Calculated properties

formula & space group & method & bulk elastic modulus [GPa] \\
\hline
Zn$_3$GaO$_3$N & P3m1 & r²SCAN & 162 \\
Sc$_5$Si$_3$ & P6$_3$/mcm & r²SCAN+rVV10 & 94 \\